Calculated properties

crystal, case, method, remark, result
Si, "Ge_Si-V_Si complex, lowest-energy configuration for each charge state", HSE06, the spin is unsure, "lowest principal value of the elastic dipole tensor for q = -1, E_F = E_VBM (positive = expansive) -23.2 eV; elastic dipole tensor, middle principal component, q = -1, E_F at VBM, positive if the defect expands the lattice -8.8 eV; highest principal component of the elastic dipole tensor, P_max (charge state -1, Fermi level at the valence band maximum, positive for expansion of the host) -2.0 eV"
"hexafluorobutadiene adsorbed on hydroxylated α-Al2O3(0001), with 15.3 bridging OH per nm²", "intact molecule, surface coverage 0.73 nm^-2", ωB97M-V//r²SCAN+rVV10, not checked against measurements, adsorption energy (negative if bound) -0.67 eV